LiBaP (space group P-6m2), Sr substituting for Ba, 1 in 8 by HSE06 (remark: doubtful: it includes the strain energy of another functional's geometry) => substitution energy 0.1 eV
La2PdCu3Al4 (space group C222, No. 21), copper-site silver (4-fold site), 1 in 9 by HSE06 (remark: doubtful: it includes the strain energy of another functional's geometry) => substitution energy 0.0 eV
Ca2MgSe3 (space group Immm), S substituting for Se (site 2 of 2), 1 in 15 by LDA (remark: doubtful: it includes the strain energy of another functional's geometry) => substitution energy -0.4 eV
Cu3Au-type MnNi3, nickel-site molybdenum, 1 in 24 by r2SCAN (remark: doubtful) => substitution energy 1.1 eV
TiCu2Al (space group Fm-3m), Sn substituting for Al, 1 in 8 by HSE06 => substitution energy 0.8 eV
Rh7Pd (space group Fm-3m), Li substituting for Pd, 1 in 4 by MACE-MPA-0 (machine-learned potential) => substitution energy -0.5 eV
wolframite-type ScTaO4, scandium-site copper, 1 in 4 by r2SCAN => substitution energy 9.3 eV
CaZn2GaAl (space group I-4m2, No. 119), zinc-site magnesium, 1 in 10 by HSE06 => substitution energy 0.7 eV
alpha-LaB3O6, oxygen-site hydrogen (site 1 of 3), 1 in 36 by SevenNet-0 (machine-learned potential) => substitution energy 4.3 eV
YB6 (space group Pm-3m, No. 221), yttrium-site indium, 1 in 8 by SevenNet-0 (machine-learned potential) => substitution energy 4.1 eV
Ta6Mo (space group R-3m), Nb substituting for Ta (next to 3 Mo and 11 Ta), 1 in 24 by PBEsol => substitution energy 0.0 eV
HfPd3 (space group Pm-3m, No. 221), hafnium-site titanium, 1 in 8 by MACE-MPA-0 (machine-learned potential) => substitution energy 1.0 eV
RuSn2 (space group I4/mcm, No. 140), ruthenium-site rhodium, 1 in 8 by SOGGA (remark: doubtful: it includes the strain energy of another functional's geometry) => substitution energy -0.9 eV
V3Sn (space group P4/mmm, No. 123), tin-site arsenic, 1 in 8 by PBEsol => substitution energy -1.0 eV
Fe2Rh6B (space group Fm-3m, No. 225), boron-site gallium, 1 in 4 by PET-OMat-S (machine-learned potential) => substitution energy 4.3 eV
TiV5W2 (space group I4/mmm, No. 139), titanium-site scandium, 1 in 4 by PBEsol => substitution energy 1.1 eV
L12 TaCo3 (space group Pm-3m, No. 221), cobalt-site lithium, 1 in 24 by HSE06 => substitution energy 0.8 eV
TiPt2S5Se (space group P3m1, No. 156), selenium-site phosphorus, 1 in 4 by rVV10 => substitution energy 1.4 eV
cubic Sc2O3 (space group Ia-3), Sr substituting for Sc (site 1 of 2), 1 in 16 by r2SCAN => substitution energy 5.4 eV
AuCu2Zn (space group P4/mmm, No. 123), zinc-site lithium, 1 in 8 by r2SCAN+SOC => substitution energy -0.3 eV
K2CaMgAs2 (space group P-4m2), Si substituting for As, 1 in 8 by r2SCAN+rVV10 => substitution energy 2.8 eV
HfZr3C2N2 (space group Pmm2, No. 25), zirconium-site molybdenum (site 3 of 3), 1 in 12 by PBEsol => substitution energy 2.4 eV
stannite Cu2ZnSnS4, zinc-site palladium, 1 in 4 by r2SCAN+rVV10 => substitution energy 1.9 eV
Ba3RhC3N3 (space group P63/m, No. 176), carbon-site aluminum, 1 in 12 by r2SCAN => substitution energy 1.7 eV
Ni3V2O8 (space group Cmce, No. 64), vanadium-site iridium, 1 in 4 by HSE06 => substitution energy 8.7 eV
Zr5AgIn4 (space group P4/mmm, No. 123), indium-site germanium (site 1 of 2), 1 in 16 by r2SCAN => substitution energy 0.1 eV
stibnite Sb2S3 (space group Pnma), In substituting for Sb (5-fold site), 1 in 16 by rVV10 => substitution energy -0.2 eV
Na2PtS2 (space group Cmc21, No. 36), sulfur-site tellurium (7-fold site), 1 in 12 by r2SCAN-L (remark: doubtful: it includes the strain energy of another functional's geometry) => substitution energy 0.9 eV
AgInGa2 (space group P4/mmm, No. 123), silver-site zinc, 1 in 8 by PBEsol (remark: doubtful) => substitution energy 0.1 eV
Ge4C (space group P-1, No. 2), germanium-site arsenic (site 4 of 4), 1 in 24 by r2SCAN => substitution energy 0.2 eV
α-SnO (space group P4/nmm, No. 129), oxygen-site bromine, 1 in 16 by r2SCAN+rVV10 => substitution energy 4.0 eV
zinc blende BeS (space group F-43m, No. 216), sulfur-site germanium, 1 in 27 by PET-OMat-S (machine-learned potential) => substitution energy 5.5 eV